Formula  Case  Theory  Remark  Result
RuAl/BeTe(001)  -  r²SCAN  -  interface energy 1.04 J/m²
Os/F-terminated diamond(001)  -  r2SCAN with HSE06 band edges  this method failed its lab check  electron barrier 2.35 eV; hole barrier 2.94 eV
film of cubic HfC(100) on zinc-blende BeTe(110)  -  r2SCAN+rVV10  this method failed a lab check: work of separation  work of separation 0.77 J/m²
cubic CoAl(111) deposited on rhombohedral Sr3P2O8(0001)  -  r2SCAN+rVV10 with HSE06 band edges  this method failed a lab check: a barrier's change between two metals on one substrate  electron barrier 3.83 eV; hole barrier 3.71 eV
junction between In0.1875Al0.8125As0.6875P0.3125 and GaAs on a (001) GaAs substrate  -  HSE06+SOC  -  electron barrier from the first layer into the second -0.100 eV; hole barrier from the first layer into the second -0.572 eV; calculated first layer's gap 1.976 eV; calculated second layer's gap 1.304 eV
Al substituting for Si at the C49-TiSi2(021)/Si(110) interface  1.19×10¹⁴ per cm²  r²SCAN  the contact is strongly strained; an idealized interface; this method failed its lab check  energy relative to the main interface site (in place of Si, in the interior of Si) 1.18 eV; energy relative to the main interface site (in place of Si, in the fifth atomic layer of Si) 1.06 eV; energy relative to the main interface site (in place of Si, in the third atomic layer of Si) 0.82 eV; energy relative to the main interface site (in place of Si, in the first atomic layer of Si) 0.00 eV; energy relative to the main interface site (in place of Si, in the fourth atomic layer of C49-TiSi2) 0.10 eV; energy relative to the main interface site (in place of Si, in the interior of C49-TiSi2) 0.04 eV
LaZn5/AlGaN2(10-10)  -  r²SCAN  -  interface energy 1.04 J/m²
junction between Si and Si1−xGex (x = 0.15625) on a (001) Si substrate  -  HSE06+SOC  -  electron barrier from the first layer into the second 0.042 eV; hole barrier from the first layer into the second -0.164 eV; calculated first layer's gap 1.123 eV; calculated second layer's gap 1.001 eV
film of cubic LaAlO3(110) (distorted by relaxation) on bcc Mo(110)  -  r2SCAN+rVV10  this method missed its lab check  static permittivity of the film's bulk crystal along the normal 29.5; electronic permittivity of the film's bulk crystal along the normal 4.48
rock-salt LaBi(100) deposited on hexagonal WSe2(0001)  -  r2SCAN+rVV10 with HSE06 band edges  this method failed a lab check: a barrier's change between two metals on one substrate  electron barrier 0.30 eV; hole barrier 1.11 eV
largely disordered Al3Ir–a-HfO2 interface, with 2 O/nm² at the interface  -  r²SCAN  a learned potential made the glass; this method failed its lab check  effective work function 3.508 eV
Ta3Ag–a-SiO2 interface  -  r2SCAN with HSE06 band edges  a learned potential made the glass; doubtful  hole barrier 5.351 eV